Within PBEsol, orthorhombic KTlCdSnS4 [I222, No. 23] is found to have a vt (polycrystal) of 1.701 km/s and a ΘD (elastic) of 193.8 K.
tetragonal CsMg2Cd2As3 [P4mm, No. 99] was studied in HSE06, where its vt (polycrystal) equals 1.887 km/s and its ΘD (elastic) equals 206.2 K.
orthorhombic Sb4N6S [Pnnm, No. 58] was studied in r2SCAN, where its vt (polycrystal) equals 2.063 km/s and its ΘD (elastic) equals 246.7 K.
orthorhombic Ga2AsP [Pmc21, No. 26] was studied in GAM, where its vt (polycrystal) equals 3.223 km/s and its ΘD (elastic) equals 374.4 K.
Within r2SCAN, Mg5CuNi2O8 [P4/mmm] (remark: doubtful) is found to have a vt (polycrystal) of 4.852 km/s and a ΘD (elastic) of 764.0 K.
Within PET-OMat-S (machine-learned potential), trigonal BaOsFeO6 [P-31m, No. 162] is found to have a vt (polycrystal) of 2.098 km/s and a ΘD (elastic) of 282.1 K.
Within PBEsol, Ga4AlBN6 [R3] is found to have a vt (polycrystal) of 4.793 km/s and a ΘD (elastic) of 731.8 K.
Within PBEsol, rhombohedral InGaAl5N7 [R3m, No. 160] is found to have a vt (polycrystal) of 4.768 km/s and a ΘD (elastic) of 704.8 K.
orthorhombic CdSnZn2Te4 [Aem2, No. 39] was studied in SevenNet-l3i5 (machine-learned potential), where its vt (polycrystal) equals 1.059 km/s and its ΘD (elastic) equals 109.3 K.
orthorhombic Cu3AsSeS3 [Amm2, No. 38] was studied in MACE-MPA-0 (machine-learned potential), where its vt (polycrystal) equals 2.110 km/s and its ΘD (elastic) equals 262.5 K.
Within rVV10, monoclinic PdSnSe4 [P21/c, No. 14] is found to have a vt (polycrystal) of 1.424 km/s and a ΘD (elastic) of 163.7 K.
Within HISS, VCu3 [P63/mmc] (remark: not the ground state) is found to have a vt (polycrystal) of 2.469 km/s and a ΘD (elastic) of 346.6 K.
MnNi7 [R-3m] (on the lattice of MnPd7) was studied in PBEsol, where its vt (polycrystal) equals 2.245 km/s and its ΘD (elastic) equals 297.8 K.
Within PBEsol, LuFeSi [P4/nmm] is found to have a vt (polycrystal) of 2.740 km/s and a ΘD (elastic) of 358.7 K.
Within PBEsol, VCu6In [P4/mmm] (remark: not the ground state) is found to have a vt (polycrystal) of 2.320 km/s and a ΘD (elastic) of 331.7 K.
monoclinic MgZrGa6 [C2/m, No. 12] (C2/m order) was studied in PET-OMAD-S (machine-learned potential), where its vt (polycrystal) equals 2.064 km/s and its ΘD (elastic) equals 269.0 K.
monoclinic Mg2Ge2P3As [Pm, No. 6] (P1 order with 58% unlike pairs) was studied in PET-MAD-S 1.6 (machine-learned potential), where its vt (polycrystal) equals 2.888 km/s and its ΘD (elastic) equals 337.6 K.
Within PBEsol, trigonal RbLiPtF6 [P-31c, No. 163] is found to have a vt (polycrystal) of 1.597 km/s and a ΘD (elastic) of 208.7 K.
Within PET-OMat-S (machine-learned potential), ZnAl2SnN4 [P1] is found to have a vt (polycrystal) of 4.130 km/s and a ΘD (elastic) of 594.4 K.
Within PET-OMAD-S (machine-learned potential), AgZnTe2 [Aem2] is found to have a vt (polycrystal) of 1.120 km/s and a ΘD (elastic) of 123.4 K.
CsRbMgH4 [Cmcm] was studied in r2SCAN, where its vt (polycrystal) equals 1.990 km/s and its ΘD (elastic) equals 247.8 K.
orthorhombic PbCdSn2Se4 [Imma, No. 74] was studied in PET-MAD-S 1.6 (machine-learned potential), where its vt (polycrystal) equals 1.887 km/s and its ΘD (elastic) equals 209.6 K.
alpha-aluminum was studied in r2SCAN, where its vt (polycrystal) equals 4.010 km/s and its ΘD (elastic) equals 530.0 K. In experiments on it, the transverse speed of sound is 3.08 km/s (293 K, isotropic solid) and the Debye temperature is 385 K (calorimetric).
Within PBEsol, tetragonal RbLiCoSe2 [I-4m2, No. 119] (on the lattice of RbLiCdSe2) is found to have a vt (polycrystal) of 1.558 km/s and a ΘD (elastic) of 172.8 K.